DFT results

Formula  Symmetry  Theory  Result
Sr2PtRuO6  C2/m  r2SCAN meta-GGA  magnitude of the Pt spin magnetic moment with spin-orbit coupling 0.26 μB; magnitude of the Ru spin magnetic moment with spin-orbit coupling 1.37 μB; total spin moment (SOC included) 2.08 μB per formula unit
Ba<sub>2</sub>MnTeSe<sub>2</sub>  No. 62  r²SCAN+rVV10  magnitude of the Mn spin magnetic moment with spin-orbit coupling 4.17 μB